{"compound": "trigonal Cu2MgCd3O6", "space_group": "P31m", "method": "WC", "volume [Å³/atom]": 13.8}
{"compound": "monoclinic NbTa5C6", "space_group": "C2/m", "system": "uniaxially strained by +0.8% along [100]", "method": "r²SCAN", "volume [Å³/atom]": 11.2}
{"compound": "SnSi4C2Ge3", "space_group": "Cm", "system": "-1% biaxial strain in the (001) plane", "method": "r²SCAN", "volume [Å³/atom]": 17.3}
{"compound": "cubic AlMn3Pt4", "space_group": "Im-3m", "method": "r²SCAN", "remark": "not the ground state", "density of states within about 0.2 eV of the Fermi level [states/eV per atom]": 0.482, "spin polarisation near the Fermi level [%]": -16.20, "largest spin moment on one atom [μB]": 4.099}
{"compound": "zinc-blende Si0.5Ge0.5", "system": "(110)-plane biaxial strain: +1.2%", "method": "LDA", "volume [Å³/atom]": 21.0}
{"compound": "trigonal ordered In0.5Al0.5N", "space_group": "P3m1", "system": "external pressure of 3 GPa", "method": "PET-OMat-S (machine-learned potential)", "volume [Å³/atom]": 13.0}
{"compound": "tetragonal ordered Ba0.5Sr0.5F2", "space_group": "P4/mmm", "system": "(100)-plane biaxial strain: +1%", "method": "GGA-PBE", "remark": "without LO-TO splitting", "highest zone-center phonon frequency [cm-1]": 320}
{"compound": "rhombohedral lanthanum indate", "space_group": "R-3c", "system": "uniaxially strained by +2% along [0001]", "method": "MACE-MPA-0 (machine-learned potential)", "energy relative to the unstrained cell [meV/atom]": 2.574, "uniaxial stress, positive in tension [GPa]": 2.844}